| compound | space group | system | theory | remark | ¹⁷⁷Hf isotropic hyperfine parameter a_iso [MHz] | ¹⁷⁷Hf anisotropic hyperfine parameter b (A∥ = a + 2b) [MHz] |
|---|---|---|---|---|---|---|
| monoclinic HfO2 | P21/c, No. 14 | Sn_Hf-W_Hf complex, charge +1, spin 1/2, about C1 symmetry, nucleus: Hf with 7 O at 2.03 to 2.24 Å, 3.29 Å from the atom with the most spin | HSE06 | hardly checked against measurements for such a metal; the isotropic part lacks core polarization | 6.41 | 0.37 |